DFT results

| Compound | Symmetry | Case | Method | Remark | Result |
|---|---|---|---|---|---|
| Ag12Sn3Sb | Pmm2 | uniaxial strain ε = +0.5% along [100] | PET-OMat-S (machine-learned potential) | - | energy relative to the unstrained structure 0.079 meV/atom; axial stress under uniaxial loading (tensile positive) 0.250 GPa |
| LiScSTe | Pmm2 | under biaxial strain of -3% in the (001) plane, other dimensions fixed | revTPSS | - | energy relative to the unstrained structure 21.61 meV/atom; average of the two in-plane principal stresses (tension taken as positive) -5.081 GPa |
| WSeTe | P-6m2 | biaxial ε_∥ = +1%, (0001) plane | rev-vdW-DF2 | - | energy relative to the unstrained structure 2.529 meV/atom; average of the two in-plane principal stresses (tension taken as positive) 1.786 GPa |
| Cd2ZnSeTe2 | P3m1 | biaxial ε_∥ = -0.8%, (10-10) plane | PET-OMAD-S (machine-learned potential) | - | energy relative to the unstrained structure 0.858 meV/atom; average of the two in-plane principal stresses (tension taken as positive) -0.570 GPa |
| ScInN2 | P3m1 | under biaxial strain of -3% in the (0001) plane, other dimensions fixed | PBEsol | - | energy relative to the unstrained structure 31.64 meV/atom; average of the two in-plane principal stresses (tension taken as positive) -11.90 GPa |
| ZrNbN2 | I41/amd | under biaxial strain of +3% in the (001) plane, other dimensions fixed | WC | doubtful: it includes the strain energy of another functional's geometry | energy relative to the unstrained structure 21.35 meV/atom |
| galena (PbS) | Fm-3m | uniaxial strain ε = +1.5% along [001] | LDA | - | energy relative to the unstrained structure 2.683 meV/atom; axial stress under uniaxial loading (tensile positive) 2.252 GPa |
| MnFe2Ni3 | P2/m | biaxial ε_∥ = -2.25%, (001) plane | MEAM (force field) | - | energy relative to the unstrained structure 12.42 meV/atom; average of the two in-plane principal stresses (tension taken as positive) -8.032 GPa |